Computed values

| crystal | space group | system | functional | remark | magnetic moment per atom [Bohr magnetons per atom] |
|---|---|---|---|---|---|
| hexagonal gadolinium sesquioxide | P$\bar{3}$m1 | +1% biaxial strain parallel to (0001) | WC | - | 2.80 |
| indium chromium vanadium oxide InCr$_{2}$VO$_{8}$ | C2/m | - | PBE+U | - | 0.17 |
| Fe2PdNi9 | Cmmm | - | TPSS | - | 0.97 |
| CoNi$_{2}$Cu$_{3}$ intermetallic | Pmmm | - | PBE | - | 0.45 |
| CoCu$_{3}$ intermetallic | Pmmm | - | r²SCAN | - | 0.46 |
| magnesium iron fluoride Mg$_{3}$FeF$_{8}$ | Cmmm | +3.6% [010]/[100] shear strain | LDA | - | 0.33 |
| rutile nickelous fluoride | P4$_{2}$/mnm | +0.8% biaxial strain parallel to (001) | PBE | - | 0.00 |
| cobalt titanium fluoride CoTiF$_{6}$ | Fm$\bar{3}$m | -3% biaxial strain parallel to (001) | HSE06 | not the ground state | 0.38 |
| copper vanadium selenide CuV$_{2}$Se$_{4}$ | Fd$\bar{3}$m | - | LDA | not the ground state | 0.41 |
| LiV2O4 | Fd-3m | +0.75% biaxial strain in the (001) plane | r²SCAN | - | 0.43 |
| manganese nickel oxide Mn$_{2}$NiO$_{3}$ | P$\bar{3}$m1 | - | PBEsol | doubtful: the cells may differ in a second way, such as a distortion that only some of them made, so their differences needn't come from the stated change | 1.77 |
| copper cobalt fluoride CuCoF$_{3}$ | R$\bar{3}$c | - | r²SCAN | - | 0.60 |